First-principles data

formula, space group, method, remark, highest zone-center phonon frequency [cm-1]
Al3Co, "P6_3/mmc, #194", HSE06 hybrid DFT, without LO-TO splitting, 409
Ga5AlCo4Pt2, "I4/mmm, #139", DFT (PBEsol), without LO-TO splitting, 342